First-principles data

cubic yttrium sesquioxide (Ia-3, cubic), (Hf(Y)–Si(Y)) defect complex, charge -1, C1 symmetry, local vibrational mode: the 2nd highest of 2 found about its light atoms, mainly a stretch of O-Si
functional: DFT-r2SCAN
remark: its lab check passed, but had no case like this
²⁸Si→³⁰Si isotope shift of the harmonic frequency for the defect's Si atom: -5.7 1/cm
¹⁶O → ¹⁸O isotope shift of the harmonic frequency for an O atom 1.72 Å from the defect Si atom: -23.9 1/cm

HfZrO₄ (hafnium zirconate) (Cmmm, orthorhombic), Mn(Zr)
functional: DD-RSH-CAM
remark: this method missed its lab check on levels
ZPL position for electron capture by a center of charge -1: 3.55 eV
lattice relaxation energy for electron capture by the -1 charge state: 1.74 eV
mean phonon energy E_ph for capture of an electron by the -1 charge state: 73 meV
Huang–Rhys factor (lower bound) for electron capture in the -1 charge state: 23.8
classical activation energy for non-radiative electron capture by a centre of charge -1: 0.47 eV
luminescence peak if a centre of charge -1 captures an electron radiatively: 1.81 eV

Si(CH₃)₂(N(C(CH₃)(NCH₃))(CH₃))* → Si(CH₃)(N(C(CH₃)(NCH₃))(CH₃))* + CH₃* over Co(0001)
functional: rev-vdW-DF2
remark: not checked against measurements
reaction energy with each species adsorbed separately: -0.02 eV

monoclinic hafnium(IV) oxide (P2₁/c, monoclinic), (F(O)–Sc(Hf)) defect complex, charge -1, spin 1/2, on the O site with 3 Hf at a mean 2.08 Å, about C1 symmetry, nucleus: Sc with 6 O at 2.05 to 2.31 Å and 1 F at 2.19 Å, part of the defect, 4.21 Å from the atom with the most spin
functional: r2SCAN on HSE06 geometries
remark: not checked against measurements
C_Q(⁴⁵Sc): -19.0 MHz

wurtzite GaN (P63mc), In on Ga's site next to a vacancy of N, in its lowest form at each charge
functional: DFT-HSE06
remark: not checked against measurements
E(+/0) - E_VBM: 3.08 eV
∂(ε(+1/0) − E_VBM)/∂P: -2 meV/GPa
pressure coefficient of the depth of the (+1/0) charge transition level below the conduction band edge: 41 meV/GPa

amorphous Ga-Zn oxide (Ga:Zn = 1:1), O atom (bonded to 1 Ga and 3 Zn; 3.94 Å from the defect) at interstitial H (charge -1; as a hydroxyl; nearest metals Ga at 2.4 Å, Zn at 2.5 Å, Zn at 2.5 Å, Ga at 2.8 Å and Ga at 3.0 Å)
functional: DFT-r2SCAN
remark: not checked against measurements; a learned potential made the glass; metals trap two of the electrons; without the cell's charged background, about 0.2 eV higher per unit of positive charge; with the core hole its sign may differ
O 1s binding energy shift without final-state effects, relative to the O average in the defect-free film: 0.36 eV
O 1s binding energy shift without final-state effects, relative to the same atom in the absence of the defect: 0.08 eV

non-crystalline In–Ga–Zn oxide with [In]:[Ga]:[Zn] = 3:2:1, Ga atom (bonded to 5 O; 3.79 Å from the defect) at an O vacancy (charge +2; the missing O was bonded to 4 In; nearest metals In at 2.2 Å, In at 2.4 Å, In at 2.5 Å, In at 2.5 Å and In at 3.0 Å)
functional: HSE06 on r2SCAN geometries
remark: such values missed their lab check; a learned potential made the glass
NQCC C_Q for Ga-71: -16.6 MHz

H₂ dissociation (H₂* → 2 H*) on Ru(0001) with 5.9 preadsorbed C₂H₅ per nm², supercell area of 1.02 nm²
functional: harmonic transition-state theory on optB88-vdW//rev-vdW-DF2
remark: the same calculation in rev-vdW-DF2 missed its lab check on clean surfaces' barriers; no saddle, as the path falls straight to the products
300 °C reverse rate constant per site at unit coverages, log10(k/s⁻¹): 6.2

siloxane-terminated α-quartz SiO₂(0001), bare, etch step (*O)SiF3 + H2O(g) → *OH + SiF3(OH)(g) (H2O breaking the last Si-O back bond; once the site has reacted with 3 HF), cell area 1.44 nm²
functional: transition-state theory on rev-vdW-DF2//r2SCAN+rVV10
remark: r2SCAN+rVV10 missed its lab check on barriers
log10 of the reaction rate per free site in s⁻¹ from the gas phase at 1 Torr and 25 °C: -8.8
log10 of the reaction rate per free site in s⁻¹ from the gas phase at 1 Torr and 250 °C: -4.2
log10 of the reaction rate per free site in s⁻¹ from the gas phase at 1 Torr and 600 °C: -1.7
log10 of the rate constant in s⁻¹ for passage from the adsorbed state through the TS at 25 °C: -7.3
log10 of the rate constant in s⁻¹ for passage from the adsorbed state through the TS at 250 °C: 1.0
log10 of the rate constant in s⁻¹ for passage from the adsorbed state through the TS at 600 °C: 5.4

AlN(10-10), with one OH on each top Al and one H on each top N, reaction O-H* + Si2Cl6 → O-Si(SiCl3)Cl2* + HCl (first ligand exchange; SiCl3 = trichlorosilyl), 0.93 nm² cell
functional: ωB97M-V//r2SCAN+rVV10
remark: not checked against measurements
adsorption energy of the reactant before it reacts (negative values mean binding): -0.77 eV
net reaction energy including product desorption, from separated reactants to separated products: -0.94 eV
E(separated products, best site found) − E(separated reactants): -1.09 eV
ΔE_rxn from the separated reactants to the adsorbed products, prior to desorption: -1.03 eV
desorption energy of the volatile product: 0.09 eV

AlCl₃* dissociation to AlCl₂* and Cl* on the Al/Rh-terminated RhAl(110) surface at a preadsorbed Al coverage of 15.8 nm⁻², supercell area of 1.01 nm²
functional: r2SCAN+rVV10//rev-vdW-DF2
remark: the same calculation in rev-vdW-DF2 missed its lab check on clean surfaces' barriers; the surface itself rearranges
intrinsic activation energy of the surface step, from the adsorbed reactant: 0.18 eV
apparent activation barrier, referenced to the gas-phase reactant: -1.61 eV

gas-phase reaction of Rh(C₂H₄)₂(acac) with CH₃CH₂I to give Rh(C₂H₄)₂(C₂H₅)(acac)I, acac: acetylacetonate
functional: ωB97X-D3(BJ)
entropy change from separated reactants to the transition state on the singlet potential energy surface at 298 K and 1 bar: -177.6 J/(mol K)
ΔZPVE from the separated reactants to the singlet TS: 0.9 kJ/mol

monoclinic ZrO2 (P21/c), Ga on Zr's site next to Hf on Zr's site, charge -1, atom: O with 1 Zr at 2.02 Å, 1 Hf at 2.04 Å and 1 Ga at 2.05 Å, 2.0 Å from the defect
functional: HSE06 ΔSCF on r2SCAN geometries
remark: such values missed their lab check
O 1s binding energy shift with respect to the corresponding site in the pristine bulk: -0.36 eV
O 1s core-level binding energy shift relative to the average over O sites in the perfect crystal: -0.61 eV

zinc-blende ZnSe (F-43m), In on Zn's site next to a vacancy of Zn, charge -1, atom: Se with 2 Zn at 2.42 Å and 1 In at 2.53 Å, 2.2 Å from the defect
functional: r2SCAN ΔSCF
remark: such values missed their lab check, which had only other elements
Se 3d core-level shift (CLS) referenced to the ideal bulk crystal: -0.58 eV
initial-state contribution to the Se 3d core-level shift relative to the perfect crystal: -0.52 eV
final-state term of the Se 3d CLS (referenced to the defect-free bulk): -0.06 eV

O-Hf2 dangling bond near the amorphous-HfO₂/monolayer-MoS₂ heterointerface, 1.4 Å into the amorphous HfO2 from interface 2, total charge 0, reaction: O-H + H′2 → O-H′ + HH′
functional: r2SCAN+rVV10
remark: one path at one site in one model; not checked against measurements
initial-state energy E_IS referenced to the isolated neutral passivated dangling bond and H₂(g): 0.14 eV
E_TS − [E(neutral passivated site) + E(H₂, gas)]: 1.40 eV
final-state energy E_FS measured from the neutral passivated site and gas-phase H₂ at infinite separation: 0.11 eV

MgO (magnesium monoxide), (Ti(Mg)–Hᵢ) defect complex, lowest formation energy configuration for each q
functional: DFT-HSE06
remark: not checked against measurements
relaxation volume in charge state -1 with the Fermi level at the valence band maximum: 12.9 Å3
charge-state -1 relaxation volume, Fermi level pinned to the conduction band edge: 2.5 Å3

amorphous In-Zn oxide (In:Zn = 1:2), O atom (bonded to 4 Zn; 3.52 Å from the defect) at interstitial H (charge +1; as a hydroxyl; nearest metals Zn at 2.4 Å, Zn at 2.5 Å, Zn at 2.6 Å, In at 2.7 Å and Zn at 3.0 Å)
functional: LAK on r2SCAN geometries
remark: such values missed their lab check; a learned potential made the glass
electric quadrupole coupling constant C_Q of the O-17 nucleus: 2.05 MHz

4-atom In cluster on bare C54-TiSi₂(001), lowest-energy structure found, unreacted with the surface
functional: RPBE
remark: the same calculation in r2SCAN+rVV10 missed its lab check; the thin slab distorts; the surface is metastable, as it has a lower form
per-atom atomization energy of the supported cluster, to free atoms and the bare surface: 2.08 eV

amorphous In-Ga-Zn oxide (In:Ga:Zn = 10:1:1), In atom (bonded to 6 O; to 7 O without the defect; 2.38 Å from the defect) at an O vacancy (charge +2; the missing O was bonded to 2 In and 1 Ga; nearest metals Ga at 1.3 Å, In at 2.4 Å, In at 2.5 Å, Zn at 2.9 Å and In at 3.3 Å)
functional: DFT-r2SCAN
remark: such values missed their lab check, which had only other elements; a learned potential made the glass; includes a lasting rearrangement of the glass
quadrupole coupling constant C_Q of ¹¹⁵In: 173 MHz
electric field gradient asymmetry parameter: 0.10

Al(CH3CH(CH2)CH3)3 adsorbed on Al-terminated θ-CuAl2(001) precovered with 5.5 I per nm², supercell area of 1.83 nm²
functional: rev-vdW-DF2
remark: it may split as it lands; the search may have missed a lower arrangement of the layer
change in work function due to adsorption: 0.18 eV
highest harmonic vibrational frequency of the adsorbate: 3002 1/cm

TaN (P-6m2), interstitial Cd
functional: RPBE on r2SCAN geometries
remark: not checked against measurements; a structure wasn't relaxed in its final electronic state; a lower, disordered structure isn't counted; it pushes an atom of Ta off its site
dissolution energy of Cd, referenced to bulk Cd: 14.77 eV

borophosphosilicate glass (BPSG) with 3 B and 2 P atoms per 14 Si atoms (Si₂₈B₆P₄O₇₅ cell), reaction B-O + HBr → B-Br + H-O of one molecule with one B-O bond, at one 1.35 Å bond picked for a low product, with the attacked B bonded to 3 O, and the leaving O to 1 B and 1 Si at an angle of 134° to the bond, in the product
functional: r2SCAN+rVV10
remark: the glass is a bond-switching model; the attacked bond doesn't fully break
leaving-group distance d(B–O_lg) at the attacked B: 1.54 Å
d(B–Br) between the attacked atom and the Br from the molecule: 2.10 Å
Br(molecule)–H(transferred) distance: 3.80 Å
internuclear distance r from the migrating H to the leaving-group O: 1.09 Å

NH₂/NH-terminated amorphous Si₃N₄ (4.3 NH₂/nm², 4.3 NH/nm²), band of the symmetric N-H stretch of hydrogen-bonded NH2 bonded to Si (one mode per cell) at the reacting site after the step N-H* + SiMe3(NMe2) → N-SiMe3* + HNMe2, 1.2 nm² surface cell
functional: r2SCAN+rVV10
remark: such values missed their lab check in r2SCAN+rVV10; one small patch, and a learned potential made the glass; the product may have lower forms; rough for a hydrogen-bonded group
fundamental frequency in the Morse oscillator model: 3276 1/cm

WF₆ on F-passivated α-Al₂O₃(1-102) with 8.2 terminal and 8.2 bridging F per nm², molecular adsorbate, areal density 0.82 nm⁻²
functional: RPBE-D3//r2SCAN+rVV10
remark: not checked against measurements; the surface is metastable, as it has a lower form; a bond of the surface opens
electronic adsorption energy ΔE_ads, exothermic negative: -0.64 eV

Si–Cl bond scission by OH⁻(aq) in the Si(SiH₃)₃–Cl cluster representing a halogen-etched Si surface, microsolvated by 4 extra waters, 1 mol/L etchant, associative route
functional: PBE0-D3(BJ)/SMD//B3LYP-D4
remark: this method missed its lab check; in ωB97M-V/SMD it lies below a neighboring minimum, so is no barrier from that side
ΔG(TS2, Si–Cl cleavage + 2 H transfers) vs. separated reactants at 25 °C: 9.9 kJ/mol

(2×1)-reconstructed Ge(100) surface with each dimer capped by one SH and one H and all SH on the same side of the row, band of the Ge-S stretch of SH bonded to Ge and Hf (one mode per cell) at the reacting site after the step S-H* + HfCl4 → S-HfCl3* + HCl, 1.3 nm² surface cell
functional: rev-vdW-DF2
remark: the product may have lower forms
harmonic vibrational wavenumber ν̃: 294 1/cm

abstraction YCl₃(g) + SiCl₃(g) → YCl₂(g) + SiCl₄(g)
functional: transition-state theory with Eckart tunneling on PBE0-D3(BJ)//ωB97X-D3(BJ)
remark: not checked against measurements; in ωB97M-V at 300 °C it's limited by the products' separation, so only an upper bound; overstated, as the saddle lies below the reactants
common logarithm of the high-pressure limiting rate coefficient in cm³ molecule⁻¹ s⁻¹ at 100 °C: -18.9
common logarithm of the high-pressure limiting rate coefficient in cm³ molecule⁻¹ s⁻¹ at 200 °C: -17.0
common logarithm of the high-pressure limiting rate coefficient in cm³ molecule⁻¹ s⁻¹ at 300 °C: -15.8
common logarithm of the high-pressure limiting rate coefficient in cm³ molecule⁻¹ s⁻¹ at 400 °C: -14.9

F⁻-induced Si–C bond scission in Si(OH)₃–CH₃ (low-k SiCOH cluster model) in aqueous solution, no added explicit waters, c(etchant) = 1 mol dm⁻³, via an associative pathway
functional: LC-ωPBE-D3(BJ)/SMD//B3LYP-D4
remark: this method missed its lab check; with so few waters the separated reactants lie too high, so the etchant seems too reactive
Gibbs energy change ΔG for forming the prereaction complex from the separated reactants at 25 °C: -31.1 kJ/mol
G(TS1) − G(separated reactants) for Si–F formation at 25 °C: 1.5 kJ/mol
ΔG(separated reactants → intermediate adduct) at 25 °C: -15.9 kJ/mol
Gibbs free energy of TS2 (Si–C bond cleavage with H transfer) relative to the separated reactants at 25 °C: 97.9 kJ/mol
ΔG_PC relative to isolated reactants (T = 25 °C): -104.6 kJ/mol

yttrium-doped wurtzite AlN (8.33% of cation sites), biaxially strained (+3%) (0001) film, single Al₄₄Y₄N₄₈ SQS, coherent polarization reversal through the layered hexagonal phase
functional: DFT-r2SCAN
spontaneous polarization P_s (half the switched charge along c): 112.1 μC/cm²

initially bare Si(100), with buckled dimers (p(2×2)), then modified (added Cl: 13.5 per nm²), recoil ejection of SiCl3 from the surface, kick along the outward normal to the group SiCl3 as a whole, which has 1 Si-Si bond to the surface and whose Si lies 1.88 Å below the highest atom, 1.18 nm² cell at 0 K
functional: HSE06 on r2SCAN geometries
remark: the same calculation in r2SCAN missed its lab check on differences between elements' cohesive energies
neutral SiCl₃ removal energy at frozen geometry: 2.57 eV

4H-carborundum, (B(Si)–Mg(Si)) defect complex, Si_k–Si_k site pair, M(q = -1) = 2 μ_B, M(q = -2) = 1 μ_B
functional: DFT-HSE06
remark: the spin is unsure; such values missed their lab check
emission bandwidth at 0 K for electron capture by a center of charge -1: 0.40 eV
0 K emission peak width (FWHM) for capture of a VBM hole by the -2 charge state: 0.34 eV

dissociative electron attachment to gas-phase Mn(CF₃)(CO)₄ producing Mn(CO)₄⁻ and CF₃
functional: B2GP-PLYP-D3(BJ)//ωB97X-D3(BJ)
remark: not checked against measurements; the double hybrid and the other functionals disagree
thermodynamic threshold energy at 0 K: -0.63 eV